With r²SCAN, we obtain for an O atom (bonded to 1 In, 1 Ga and 2 Zn; 3.76 Å from the defect) at an O vacancy holding one H (charge +1; as H on metal; the missing O was bonded to 2 In and 1 Ga; nearest metals Ga at 1.9 Å, In at 2.1 Å, In at 2.5 Å, Ga at 3.5 Å and In at 3.5 Å) in non-crystalline InGaZnO4 formed by cooling at 270 kelvin per picosecond (remark: not checked against measurements; a learned potential made the glass; without the cell's charged background, about 0.2 eV higher per unit of positive charge; with the core hole its sign may differ) an O 1s BE shift (initial state only) vs. mean O BE of the defect-free film of 0.69 eV and an initial-state O 1s core-level shift (CLS) from the same atom's binding energy in the pristine structure of 0.06 eV.